Calculated properties

We ran HSE06 on Ni5InTe (P4/mmm, tetragonal) and found that its minimum optical phonon frequency ω_min at the Γ point (imaginary modes negative) is 99.87 cm⁻¹. We ran vdW-DF2 on MoC (Cmcm) (at 12 GPa) and found that its atomic volume is 11.4 Å³/atom. When Ca2Si3 (C2/m) is calculated with r²SCAN, the atomic volume is 23.2 Å³/atom. When PtPdCo2 (Cmmm, orthorhombic) is calculated with GGA-PBEsol, the electronic DOS in a window of about ±0.4 eV centered on the Fermi energy is 1.194 states/eV per atom, the spin polarization near EF is -64.51 %, the highest Γ-point phonon frequency of the simulation cell is 266.4 cm⁻¹ and the maximum atom-resolved spin moment is 1.865 Bohr magnetons. When Al4As3Sb (Pmm2, orthorhombic) (-0.5% biaxial strain in the (001) plane) is calculated with MS1, the calculated minimum direct band gap is 1.314 eV. When TiCoNi (Imma, orthorhombic) is calculated with PBEsol+SOC, the electronic DOS in a window of about ±0.4 eV centered on the Fermi energy is 1.402 states/eV per atom, the maximum atom-resolved spin moment is 0.545 Bohr magnetons and the max. abs. orbital moment on a single atom is 0.037 Bohr magnetons. When Co4P4Se3S (R3) is calculated with LDA+U, the shear sound speed (polycrystalline) is 4.485 km/s and the Debye temperature ΘD from the average sound velocity is 619.4 K. We ran HSE06 on Ba6HfO8 (Fm-3m, cubic) and found that its ΔHf is -2.82 eV per atom. When NaKAuP (Ama2, orthorhombic) is calculated with GGA-PBEsol, the ΔHf is -0.44 eV per atom. When VRuIrGa (F-43m, cubic) (at 1.5 GPa) is calculated with HSE06, the calculated electronic band gap is 0.00 eV. We ran r²SCAN on BaSrCdAs2 (Cmc2_1, orthorhombic) (remark: doubtful) and found that its mean clamped-ion dielectric constant is 9.139 and its static refractive index n(0) averaged over directions is 3.023. When Mg2Sc2Pt4B (I4/mmm, tetragonal) is calculated with LDA (remark: doubtful: it includes the strain energy of another functional's geometry), the ΔHf is -0.77 eV per atom. We ran rVV10 on GeSn3S7Se (P3m1, trigonal) and found that its atomic volume is 23.2 Å³/atom. We ran r²SCAN on HfNiGe2 (P4/nmm, tetragonal) and found that its atomic volume is 15.8 Å³/atom. We ran r2SCAN+D3(BJ) on LaIrH6 (R-3m, rhombohedral) and found that its atomic volume is 9.2 Å³/atom. We ran HSE06 on KIn2TaSe4 (I-42m) and found that its calculated electronic band gap is 2.33 eV. When TiNb2MoN4 (Pmm2) is calculated with GGA-PBEsol, the atomic volume is 10.0 Å³/atom. We ran GGA-PBEsol on TiRuAl2 (F-43m, cubic) (+2.4% biaxial strain in the (001) plane) and found that its calculated minimum direct band gap is 0.626 eV. We ran LDA on TiRhAl (P6_3/mmc, hexagonal) and found that its calculated electronic band gap is 0.00 eV. We ran r²SCAN on Ta3W4Nb (Pmm2, orthorhombic) and found that its atomic volume is 17.2 Å³/atom. We ran PBEsol+D3(BJ) on AuCuIn2O4 (P-6m2, hexagonal) (at 4 GPa) (remark: doubtful: the gap is so narrow that the bands may be crossed or inverted) and found that its calculated electronic band gap is 0.05 eV. When Na2Rb2SSe (P4mm, tetragonal) is calculated with GW (G0W0@r2SCAN), the calculated electronic band gap is 2.95 eV. We ran r²SCAN on In4PAsSb2 (Pmm2, orthorhombic) (+1% biaxial strain in the (001) plane, other dimensions held) and found that its minimum optical phonon frequency ω_min at the Γ point (imaginary modes negative) is 38.85 cm⁻¹. When Cs4TlI4Cl (I4, tetragonal) (-0.8% uniaxial strain along [100]) is calculated with PET-OMAD-S (machine-learned potential) (remark: without LO-TO splitting), the maximum zone-center phonon frequency (no LO-TO splitting) is 111 cm⁻¹.